Relaxed structures from a DFT study of the gas-phase protolysis W(CH3)6 + CH3OH → W(CH3O)(CH3)5 + CH4

They can include metastable forms and fragments. Learned potentials proposed many of the starting structures.

A free molecule (6 C, 18 H, 1 O and 1 W atoms, singlet), relaxed in ωB97X-D3(BJ):
26
pbc="F F F"
W -0.135 -0.135 0.117
C -0.931 -1.138 1.823
H -1.517 -2 1.463
H -1.624 -0.42 2.294
H -0.212 -1.491 2.574
C 1.767 0.473 -0.703
H 1.512 1.372 -1.3
H 2.302 -0.229 -1.351
H 2.434 0.785 0.119
C -2.104 0.391 -0.555
H -2.648 0.77 0.326
H -2.695 -0.404 -1.029
H -2.008 1.224 -1.273
C -0.242 -0.986 -1.868
H -0.67 -0.286 -2.604
H 0.69 -1.402 -2.269
H -0.965 -1.816 -1.752
C 1.101 -1.927 0.335
H 1.732 -1.727 1.222
H 1.767 -2.157 -0.507
H 0.502 -2.824 0.562
C 0.402 2.838 0.866
H -0.205 3.314 0.077
H 1.468 2.928 0.6
H 0.226 3.361 1.819
O 0.051 1.486 1.015
